{"formula": "α-FeNaO2", "sg": "No. 166", "xc": "r2SCAN", "shear modulus [GPa]": 77, "Young's modulus [GPa]": 192}
{"formula": "Sb2SiV4", "sg": "No. 140", "xc": "r2SCAN", "bulk modulus [GPa]": 89}
{"formula": "KLa4O4Te3Tl", "sg": "No. 107", "xc": "r2SCAN", "formation energy [eV per atom]": -2.69}
{"formula": "N5NbTi4", "sg": "No. 166", "xc": "r2SCAN", "volume [Å³ per atom]": 9.7}
{"formula": "H2Ra", "sg": "No. 225", "xc": "HSE06", "calculated least direct gap [eV]": 2.83}
{"formula": "BaCuO2", "sg": "P4/mmm", "xc": "r²SCAN+U", "bulk modulus [GPa]": 111, "lab value": "BaCuO2 (Im-3m): bulk modulus = 114 GPa"}
{"formula": "Mn3Al2Bi", "sg": "P4/nmm", "xc": "r2SCAN", "volume [Å³ per atom]": 18.3}
{"formula": "Fe6InNPt", "sg": "No. 119", "xc": "r2SCAN", "density [g/cm³]": 9.63, "cohesive energy [eV/atom]": 4.54, "states at Fermi level [per eV per atom]": 0.631}
{"formula": "Mg5O9Zn4", "sg": "No. 164", "xc": "HSE06", "calculated least direct gap [eV]": 4.60}
{"formula": "MoSnB", "sg": "Cmcm", "xc": "r2SCAN", "density [g/cm³]": 8.18, "energy above competing phases [meV/atom]": 228, "cohesive energy [eV/atom]": 5.15, "states at Fermi level [per eV per atom]": 0.48}
{"formula": "Li3O4Ta", "sg": "No. 12", "xc": "r2SCAN", "formation energy [eV per atom]": -2.70}
{"formula": "Ba2Cu2S5Th", "sg": "No. 12", "xc": "r2SCAN", "electronic permittivity by r2SCAN": 6.28}
{"formula": "PbSn2Te4", "sg": "No. 166", "xc": "r²SCAN+rVV10", "bulk modulus [GPa]": 38}
{"formula": "AuCO3", "sg": "No. 63", "xc": "r2SCAN", "calculated least direct gap [eV]": 0.26}
{"formula": "Ca3Co(SeO3)4", "sg": "I41/a", "xc": "r²SCAN+U", "remark": "the magnetic order is undecided", "net magnetic moment [μB per atom]": 0.15}
{"formula": "MgN8TaTi6", "sg": "No. 225", "case": "(100) slab, slab: large", "xc": "RPBE", "adsorption energy of H by RPBE [eV]": 0.01}
{"formula": "Mg4Pd5Ti", "sg": "No. 65", "xc": "r2SCAN", "net magnetic moment [μB per atom]": 0.00}
{"formula": "β-As2Mg3", "sg": "No. 164", "xc": "HSE06", "calculated least direct gap [eV]": 1.77, "lab value": "As2Mg3 (cubic, Ia-3): band gap = 2.6 eV"}
{"formula": "TaNb2C3", "sg": "I4/mmm", "case": "(001) surface", "xc": "r2SCAN", "remark": "on the TaC side of (001), O next to Ta, H to C", "energy of H2O's fragments side by side in r2SCAN [eV]": -0.64}
{"formula": "HfW8Al", "sg": "P4/m", "xc": "r2SCAN", "volume [Å³ per atom]": 16.2}
{"formula": "CLa2Si", "sg": "No. 11", "case": "(100) slab", "xc": "r2SCAN", "surface energy [J/m²]": 0.47}
{"formula": "KAcSiO4", "sg": "Pnma", "case": "(210) surface", "xc": "r2SCAN", "surface energy [J/m²]": 0.82}
{"formula": "Al2Hf2O7", "sg": "No. 227", "xc": "PBEsol", "formation energy [eV per atom]": -3.17}
{"formula": "LuMoO12P3", "sg": "No. 161", "case": "(11-20) slab", "xc": "r2SCAN", "surface energy [J/m²]": 0.71}
{"formula": "SrFeO4", "sg": "P21/c", "xc": "r²SCANh", "formation energy [eV per atom]": -1.75}
{"formula": "Be2GaN4P", "sg": "No. 62", "xc": "r2SCAN", "formation energy [eV per atom]": -1.05}
{"formula": "ClF15Pd7Sr", "sg": "No. 146", "xc": "r2SCAN", "net magnetic moment [μB per atom]": 0.08}
{"formula": "Fe4Hg2Ti5", "sg": "No. 139", "xc": "r2SCAN", "density [g/cm³]": 8.58, "cohesive energy [eV/atom]": 4.06, "states at Fermi level [per eV per atom]": 0.73}
{"formula": "FFeN70W4", "sg": "No. 1", "case": "(101) slab", "xc": "r²SCAN+rVV10", "remark": "perhaps lowered by a distortion", "surface energy [J/m²]": 0.22}
{"formula": "norsethite BaC2MgO6", "sg": "No. 166", "case": "temperature: 1620", "xc": "PET-MAD corrected by r²SCAN, by classical dynamics at 300 K", "linear thermal expansion at 300 K in dynamics under a potential corrected by DFT [10⁻⁶/K]": 16.0}
{"formula": "In2O4Tl", "sg": "No. 227", "xc": "r2SCAN", "density [g/cm³]": 7.96, "cohesive energy [eV/atom]": 4.08, "states at Fermi level [per eV per atom]": 0.32}
{"formula": "BiNb11O40RbSr8Tl3", "sg": "No. 6", "xc": "r²SCANh", "density [g/cm³]": 5.79, "energy above competing phases [meV/atom]": 11}